DFT results

compound & space group & case & functional & remark & result \\
\hline
clean NiAl(110) surface & - & ordered monolayer of the carboxylic acid C8H8O2 (R-COOH → RCOO* + ½ H2, R = benzyl) & rev-vdW-DF2 & not checked against measurements; a small difference, which magnifies errors & grafting energy per additional molecule between grafting densities of 3.46 and 4.33 nm⁻² (negative = favourable) -1.6 eV \\
low-cristobalite SiO₂(101) (single-silanol coverage: 4.9 nm⁻²) & - & band of the rock of CH3 bonded to Al (the lower in wavenumber of 2 such; 2 modes per cell) at the reacting site after the step Hf-O-H* + AlMe3 → Hf-O-AlMe2* + CH4 (earlier: HfCl4 binds at O-H and loses Cl as HCl, then H2O replaces the grafted group's Cl with OH, releasing HCl (three times)), 1.6 nm² per periodic cell & rev-vdW-DF2 & not checked against measurements; the product may have lower forms & surface-normal component of the infrared intensity per cell 3.9 km/mol \\
bixbyite Y₂O₃ & - & complex formed by an O vacancy and Ge on the Y site, charge 0, spin 1/2, on the Y site with 6 O at a mean 2.28 Å, about C1 symmetry, nucleus: Ge with 2 O at 1.92 Å, part of the defect and with the most spin & DD-PBE0 on HSE06 geometries & this charge is never the stable one & CQ(⁷³Ge) 33.7 MHz; site spin magnetisation (Voronoi-cell integration) 0.390 electrons \\
InGaZnO₄ & P2/m & complex formed by an interstitial F atom and F on the O site, ordered-cation cell, O site, neighbours 2 Ga + 2 Zn, d_avg = 1.99 Å, M = 2 μB (q = +2), M = 1 μB (q = +1), metastable at q = +1 & HISS & - & configuration coordinate displacement ΔQ for the +2/+1 transition 3.25 amu^½ Å; largest atomic displacement between the +2 and +1 charge states 0.19 Å \\